{"formula": "missing O atom near the interface of amorphous HfO2 with amorphous In3GaZn2O8", "case": "site with 3 In and 1 Zn neighbors in amorphous In3GaZn2O8, 2.8 Å away from interface 2", "xc": "TASK", "remark": "one site in one model; a metastable level in HSE06; the glass itself may hold the carrier; the same calculation in HSE06 missed its lab check", "defect level (+1/0) above EV of a-In3GaZn2O8 [eV]": 1.35}